DFT results

## BiSc₃Te₂ [#166]
r2SCAN, for the best-conducting or the mean polarisation results
remark: above a zero of ε1 at 1.24 eV that is too damped to count
lowest plasmon resonance energy (max-conductivity or avg. polarization): 16.20 eV